Computed values

| Crystal | Space group | Theory | Result |
|---|---|---|---|
| Sc3Rh2Ga3Ge | P-62m | DFT (r2SCAN) | average net Bader charge per Sc atom 1.58 e; average net Bader charge per Rh atom -1.60 e; average net Bader charge per Ga atom -0.16 e; average net Bader charge per Ge atom -1.06 e |
| NaScSnBr6 | P-31c | r²SCAN+rVV10 | computed band-gap energy 2.2 eV |
| CeZnAsO | P4/nmm | hybrid DFT (HSE06) | computed band-gap energy 1.2 eV |
| Ca2CdAs2 | Cmc21 | r²SCAN+rVV10 | mean Bader basin volume V_Bader of Ca 14.7 Å3; mean Bader basin volume V_Bader of Cd 21.9 Å3; mean Bader basin volume V_Bader of As 37.0 Å3 |
| SrMnGe2 | P21/m | DFT (r2SCAN) | second-order elastic constant C44 42.1 GPa; second-order elastic constant C55 27.4 GPa; second-order elastic constant C66 21.0 GPa; second-order elastic constant C15 -8.5 GPa; second-order elastic constant C25 15.4 GPa; second-order elastic constant C35 -1.1 GPa |
| BaNi2In9 | P6/mmm | DFT (r2SCAN) | bare Drude plasma energy 3.99 eV; smallest principal Drude plasma energy ħω_p 3.91 eV; lowest volume plasmon energy Ep 11.38 eV; plasmonic FOM (−Re ε/Im ε) at 633 nm 0.55; solar absorptance αs (opaque) 30 %; daylight transmittance of a 10 nm film 18 % |
| C10H10Li2O8S2 | P21/c | r²SCAN+rVV10 | number of electrons in occupied 1s states per H atom 0.6; hydrogen 1s band centre (filled states only, valence band top at zero) -6.11 eV; number of electrons in occupied 2p states per C atom 2.9; carbon 2p band centre (filled states only, valence band top at zero) -4.65 eV; number of electrons in occupied 2p states per O atom 5.0; oxygen 2p band centre (filled states only, valence band top at zero) -3.79 eV |
| HoIrIn | P-62m | DFT (r2SCAN) | bulk modulus K 123 GPa |